Within r2SCAN+SOC, HfTaW2C4 in Cmmm is found to have a density of states within about 0.2 eV of the Fermi energy of 0.345 states/eV per atom.

Within LDA (VWN), AlRhPdZn in F-43m is found to have a density of states within about 0.2 eV of the Fermi energy of 0.443 states/eV per atom and a mean Fermi speed of 5.318 10⁵ m/s.

Cu2SiSeS3 in P1 was studied in r2SCAN, where its density of states within about 0.2 eV of the Fermi energy equals 0.831 states/eV per atom.

Within WC, BaSrCu2Zn2 in P-3m1 (remark: doubtful) is found to have a density of states within about 0.2 eV of the Fermi energy of 0.598 states/eV per atom.

ZnPSe in Pmn21 was studied in HSE06, where its density of states within about 0.2 eV of the Fermi energy equals 0.298 states/eV per atom.

Within r2SCAN+SOC, Ba2ZnSi in R3m is found to have a density of states within about 0.2 eV of the Fermi energy of 0.633 states/eV per atom and a mean Fermi speed of 2.497 10⁵ m/s.

Ti2Ta5Mo in I4/mmm was studied in PBEsol, where its density of states within about 0.2 eV of the Fermi energy equals 1.516 states/eV per atom, its Voigt–Reuss–Hill shear modulus equals 55.17 GPa, its VRH-averaged elastic modulus E equals 150.9 GPa, its elastic stiffness constant C11 equals 258.2 GPa, its elastic stiffness constant C12 equals 150.4 GPa and its elastic stiffness constant C13 equals 158.5 GPa.

IrRhAl2 in Cmme was studied in LDA, where its density of states within about 0.2 eV of the Fermi energy equals 0.501 states/eV per atom.

Within r2SCAN+SOC, Ta3WSi2 in Fmm2 is found to have a density of states within about 0.2 eV of the Fermi energy of 0.636 states/eV per atom.

SiC in P-6m2 was studied in r2SCAN, where its density of states within about 0.2 eV of the Fermi energy equals 0.261 states/eV per atom, its mean Fermi speed equals 11.45 10⁵ m/s and its ΔE relative to P63mc equals 1481 meV atom⁻¹.

Within r2SCAN+SOC, Y2Rh2Sb in Immm is found to have a density of states within about 0.2 eV of the Fermi energy of 0.402 states/eV per atom.

Within rVV10, SnBeSe2 in P63mc is found to have a density of states within about 0.2 eV of the Fermi energy of 0.037 states/eV per atom.

Sc3CoIn2 in P4/mmm (-1.2% biaxial strain in the (110) plane) was studied in HSE06 (remark: doubtful), where its density of states within about 0.2 eV of the Fermi energy equals 0.267 states/eV per atom.

Within LAK, B2 VRu in Pm-3m is found to have a density of states within about 0.2 eV of the Fermi energy of 1.546 states/eV per atom and a mean Fermi speed of 3.130 10⁵ m/s.

Within HSE06, W3Nb in Ama2 (remark: doubtful) is found to have a density of states within about 0.2 eV of the Fermi energy of 0.575 states/eV per atom.

Pd2AuZn3 in P4/mmm (+1% biaxial strain in the (001) plane) was studied in LDA (VWN), where its density of states within about 0.2 eV of the Fermi energy equals 0.323 states/eV per atom.

Within PBEsol, TeSe3 in R-3c (remark: doubtful) is found to have a density of states within about 0.2 eV of the Fermi energy of 0.519 states/eV per atom.

Within HSE06, ordered Sn2.5Si1.5C in R3m is found to have a density of states within about 0.2 eV of the Fermi energy of 0.233 states/eV per atom.

V2Sn in I4/mmm was studied in LDA, where its density of states within about 0.2 eV of the Fermi energy equals 0.631 states/eV per atom and its mean Fermi speed equals 3.532 10⁵ m/s.

Within SCAN, YScAg4 in Cmmm is found to have a density of states within about 0.2 eV of the Fermi energy of 0.362 states/eV per atom.

In3GaP2Sb2 in R3m (+1.2% biaxial strain in the (0001) plane) was studied in rev-vdW-DF2, where its density of states within about 0.2 eV of the Fermi energy equals 0.050 states/eV per atom, its total energy per atom referenced to zero strain equals 2.875 meV atom⁻¹ and its mean biaxial stress (tension positive) equals 1.179 GPa.

Within r2SCAN, Ga3AlP2Sb2 in P3m1 (-2% uniaxial strain along [11-20]) is found to have a density of states within about 0.2 eV of the Fermi energy of 0.020 states/eV per atom, a total energy per atom referenced to zero strain of 3.301 meV atom⁻¹ and a σ_uniaxial (tensile > 0) of -2.204 GPa.

Within PBEsol+SOC, CaRhCoP2 in I-4m2 is found to have a density of states within about 0.2 eV of the Fermi energy of 0.606 states/eV per atom, a maximum spin magnetic moment on a single atom of 0.676 μ_B and a largest absolute orbital contribution to an atom's magnetic moment of 0.045 μ_B.

Within PBEsol, VTa in Cmmm (in the VMo lattice) is found to have a density of states within about 0.2 eV of the Fermi energy of 1.486 states/eV per atom, a mean Fermi speed of 4.469 10⁵ m/s, a free-carrier plasma energy averaged over all directions of 8.565 eV and a mean ρ0 × λ over crystal directions of 3.698 10⁻¹⁶ Ω m².

Within PBEsol, BaSrPt2Ge6 in Amm2 is found to have a density of states within about 0.2 eV of the Fermi energy of 0.321 states/eV per atom.

HfTi2InC in P4/mmm was studied in SOGGA, where its density of states within about 0.2 eV of the Fermi energy equals 0.703 states/eV per atom, its Voigt–Reuss–Hill shear modulus equals 97.57 GPa, its VRH-averaged elastic modulus E equals 243.3 GPa, its elastic stiffness constant C11 equals 307.2 GPa, its elastic stiffness constant C12 equals 90.76 GPa and its elastic stiffness constant C13 equals 75.44 GPa.

TiReS3Se in P3m1 was studied in r2SCAN+D3(BJ)+SOC, where its density of states within about 0.2 eV of the Fermi energy equals 0.523 states/eV per atom, its maximum spin magnetic moment on a single atom equals 0.512 μ_B and its largest absolute orbital contribution to an atom's magnetic moment equals 0.154 μ_B.

Within PBEsol, Nb2W3Co4 in P-3m1 (remark: doubtful: this method may have relaxed the cell to another structure than the given one) is found to have a density of states within about 0.2 eV of the Fermi energy of 1.177 states/eV per atom, a spin polarization around the Fermi energy of 0.22 % and a maximum spin magnetic moment on a single atom of 1.163 μ_B.

AgSn2 in Fm-3m was studied in PBEsol (remark: doubtful), where its density of states within about 0.2 eV of the Fermi energy equals 0.524 states/eV per atom and its mean Fermi speed equals 10.46 10⁵ m/s.

Within WC, BaPd2Sb in R-3m is found to have a density of states within about 0.2 eV of the Fermi energy of 0.526 states/eV per atom and a mean Fermi speed of 5.137 10⁵ m/s.

Ba2Sc2P2C in I4/mmm was studied in vdW-DF3-opt2, where its density of states within about 0.2 eV of the Fermi energy equals 0.090 states/eV per atom.

NbAg4 in I4/m was studied in LDA, where its density of states within about 0.2 eV of the Fermi energy equals 0.963 states/eV per atom.